Simulation summary

Compound; Symmetry; Functional; Result
BaMgGa; Pnma; r2SCAN meta-GGA; "current spin polarization P (majority minus minority) 3 %; minimum directional plasma frequency 2.33 eV; largest principal plasma frequency 2.82 eV; ρλ figure of merit 24.5 10⁻¹⁶ Ω m²; ρλ along the best axis 20.9 10⁻¹⁶ Ω m²; worst-axis ρλ product 32.7 10⁻¹⁶ Ω m²"
Cs₃Rh₆Bi₂As₄; I4mm; r2SCAN meta-GGA; "current spin polarization P (majority minus minority) 0.0 %; minimum directional plasma frequency 1.00 eV; largest principal plasma frequency 3.64 eV; ρλ figure of merit 30.3 10⁻¹⁶ Ω m²; ρλ along the best axis 21.0 10⁻¹⁶ Ω m²; worst-axis ρλ product 263.0 10⁻¹⁶ Ω m²"
KIr2As2; I4/mmm; r2SCAN+rVV10; "current spin polarization P (majority minus minority) 0.0 %; rms Fermi velocity 6.24 10⁵ m/s; minimum directional plasma frequency 1.82 eV; ρλ figure of merit 25.6 10⁻¹⁶ Ω m²; ρλ along the best axis 18.8 10⁻¹⁶ Ω m²; worst-axis ρλ product 96.0 10⁻¹⁶ Ω m²"
Y3PtCd5; P-6; DFT (PBEsol); current spin polarization P (majority minus minority) 0.0 %
YPaIr₂Ge₄; Immm; r2SCAN meta-GGA; "current spin polarization P (majority minus minority) 0.0 %; minimum directional plasma frequency 1.54 eV; largest principal plasma frequency 2.84 eV; ρλ figure of merit 32.9 10⁻¹⁶ Ω m²; ρλ along the best axis 21.9 10⁻¹⁶ Ω m²; worst-axis ρλ product 54.7 10⁻¹⁶ Ω m²"
NaSr2Ni3N3; Pmmm; r2SCAN+rVV10; "current spin polarization P (majority minus minority) 0.0 %; rms Fermi velocity 6.22 10⁵ m/s; minimum directional plasma frequency 1.01 eV; ρλ figure of merit 13.3 10⁻¹⁶ Ω m²; ρλ along the best axis 4.6 10⁻¹⁶ Ω m²; worst-axis ρλ product 294.5 10⁻¹⁶ Ω m²"
WAl₄; Cm; r2SCAN meta-GGA; current spin polarization P (majority minus minority) 0.0 %
La₄Ge₄Br; I4̄m2; r2SCAN+rVV10; "current spin polarization P (majority minus minority) -19 %; rms Fermi velocity 3.17 10⁵ m/s; minimum directional plasma frequency 0.67 eV; ρλ figure of merit 43.0 10⁻¹⁶ Ω m²; ρλ along the best axis 30.5 10⁻¹⁶ Ω m²; worst-axis ρλ product 232.9 10⁻¹⁶ Ω m²"
MnNiAsP; P3m1; r2SCAN meta-GGA; "current spin polarization P (majority minus minority) 0.0 %; minimum directional plasma frequency 4.36 eV; largest principal plasma frequency 4.78 eV; ρλ figure of merit 12.4 10⁻¹⁶ Ω m²; ρλ along the best axis 11.6 10⁻¹⁶ Ω m²; worst-axis ρλ product 14.2 10⁻¹⁶ Ω m²"
LuNi2Si2; I4/mmm; r2SCAN meta-GGA; "current spin polarization P (majority minus minority) 0.0 %; minimum directional plasma frequency 4.65 eV; largest principal plasma frequency 6.06 eV; ρλ figure of merit 9.8 10⁻¹⁶ Ω m²; ρλ along the best axis 7.5 10⁻¹⁶ Ω m²; worst-axis ρλ product 11.5 10⁻¹⁶ Ω m²"
spinel CuRh₂Se₄; -; r2SCAN meta-GGA; "current spin polarization P (majority minus minority) 0.0 %; minimum directional plasma frequency 1.86 eV; largest principal plasma frequency 1.86 eV; ρλ figure of merit 28.0 10⁻¹⁶ Ω m²; ρλ along the best axis 28.0 10⁻¹⁶ Ω m²; worst-axis ρλ product 28.0 10⁻¹⁶ Ω m²"
orthorhombic CuS; Cmcm; r2SCAN+rVV10; current spin polarization P (majority minus minority) 0.0 %
Ta₃TeSe₅; P3m1; r2SCAN+rVV10; "current spin polarization P (majority minus minority) 0.0 %; rms Fermi velocity 5.07 10⁵ m/s; minimum directional plasma frequency 1.86 eV; ρλ figure of merit 15.3 10⁻¹⁶ Ω m²; ρλ along the best axis 11.2 10⁻¹⁶ Ω m²; worst-axis ρλ product 56.5 10⁻¹⁶ Ω m²"
Li₄ZnAl₃; P4̄m2; r2SCAN meta-GGA; current spin polarization P (majority minus minority) 0.0 %
HfIn₂SiTe; P4/nmm; r2SCAN+rVV10; "current spin polarization P (majority minus minority) 0.0 %; rms Fermi velocity 8.27 10⁵ m/s; minimum directional plasma frequency 2.41 eV; ρλ figure of merit 20.8 10⁻¹⁶ Ω m²; ρλ along the best axis 15.6 10⁻¹⁶ Ω m²; worst-axis ρλ product 62.0 10⁻¹⁶ Ω m²"
Lu₂Ni₂I; P6₃/mmc; r2SCAN+rVV10; "current spin polarization P (majority minus minority) 0.0 %; rms Fermi velocity 2.64 10⁵ m/s; minimum directional plasma frequency 1.02 eV; ρλ figure of merit 27.2 10⁻¹⁶ Ω m²; ρλ along the best axis 20.0 10⁻¹⁶ Ω m²; worst-axis ρλ product 98.3 10⁻¹⁶ Ω m²"
CuHf2Te6; Pm; r2SCAN+rVV10; "current spin polarization P (majority minus minority) 0.0 %; rms Fermi velocity 10.42 10⁵ m/s; minimum directional plasma frequency 0.71 eV; ρλ figure of merit 37.6 10⁻¹⁶ Ω m²; ρλ along the best axis 13.1 10⁻¹⁶ Ω m²; worst-axis ρλ product 716.6 10⁻¹⁶ Ω m²"
Y2RuSi2; C2/m; r2SCAN meta-GGA; "current spin polarization P (majority minus minority) 26 %; minimum directional plasma frequency 1.76 eV; largest principal plasma frequency 2.34 eV; ρλ figure of merit 30.9 10⁻¹⁶ Ω m²; ρλ along the best axis 25.4 10⁻¹⁶ Ω m²; worst-axis ρλ product 43.3 10⁻¹⁶ Ω m²"
Hg2TaS2; R-3m; r2SCAN meta-GGA; "current spin polarization P (majority minus minority) 0.0 %; minimum directional plasma frequency 1.23 eV; largest principal plasma frequency 3.47 eV; ρλ figure of merit 21.0 10⁻¹⁶ Ω m²; ρλ along the best axis 14.9 10⁻¹⁶ Ω m²; worst-axis ρλ product 113.7 10⁻¹⁶ Ω m²"
FeIr7; P4/mmm; r2SCAN meta-GGA; "current spin polarization P (majority minus minority) 0.0 %; minimum directional plasma frequency 3.77 eV; largest principal plasma frequency 6.69 eV; ρλ figure of merit 7.6 10⁻¹⁶ Ω m²; ρλ along the best axis 6.1 10⁻¹⁶ Ω m²; worst-axis ρλ product 15.1 10⁻¹⁶ Ω m²"
La₆B₂N₇; C2/m; r2SCAN+rVV10; "current spin polarization P (majority minus minority) 0.0 %; rms Fermi velocity 3.99 10⁵ m/s; minimum directional plasma frequency 0.59 eV; ρλ figure of merit 92.0 10⁻¹⁶ Ω m²; ρλ along the best axis 40.3 10⁻¹⁶ Ω m²; worst-axis ρλ product 466.4 10⁻¹⁶ Ω m²"
Zr₅Sn₃; P6₃/mcm; r2SCAN meta-GGA; "current spin polarization P (majority minus minority) 0.0 %; minimum directional plasma frequency 2.10 eV; largest principal plasma frequency 3.07 eV; ρλ figure of merit 29.5 10⁻¹⁶ Ω m²; ρλ along the best axis 20.1 10⁻¹⁶ Ω m²; worst-axis ρλ product 38.5 10⁻¹⁶ Ω m²"
Ca₅Pt₃Au₂As₅; P6̄m2; r2SCAN+rVV10; "current spin polarization P (majority minus minority) 0.0 %; rms Fermi velocity 5.49 10⁵ m/s; minimum directional plasma frequency 1.27 eV; ρλ figure of merit 20.5 10⁻¹⁶ Ω m²; ρλ along the best axis 15.4 10⁻¹⁶ Ω m²; worst-axis ρλ product 58.9 10⁻¹⁶ Ω m²"
CsOs₃O₉; P6/mmm; r2SCAN meta-GGA; "current spin polarization P (majority minus minority) 0.0 %; minimum directional plasma frequency 4.24 eV; largest principal plasma frequency 6.00 eV; ρλ figure of merit 12.5 10⁻¹⁶ Ω m²; ρλ along the best axis 9.3 10⁻¹⁶ Ω m²; worst-axis ρλ product 15.1 10⁻¹⁶ Ω m²"